First-principles data

Compound & Space group & Case & Method & Density of electronic states g(E) within roughly 0.4 eV on either side of the Fermi level [states/eV per atom] \\
\hline
Zn$_{4}$Sc$_{2}$YMg & R$\bar{3}$m, no. 166 & point defect $\mathrm{La_{Y}}$, 25% La & SCAN+rVV10 & 0.589 \\
AlZr$_{3}$S & Cmcm, no. 63 & point defect $\mathrm{S_{Al}}^{0}$, 30-atom cell & LDA & 0.661 \\
CuIr$_{3}$La$_{2}$P$_{4}$ & P$\bar{4}$m2, no. 115 & - & r²SCAN & 0.412 \\
Al$_{6}$Cu$_{6}$Ti & C2/m, no. 12 & point defect $\mathrm{C_{i}}^{0}$, 26-atom cell & r²SCAN & 0.294 \\